DFT results

Crystal & Space group & Theory & Result \\
\hline
K4Tb3TmSe8 & R-3m, #166 & r2SCAN+rVV10 & formation enthalpy -2.1 eV/atom \\
Sc2Ni3P4 & P-4m2, #115 & r2SCAN & calculated E_g 0.0 eV \\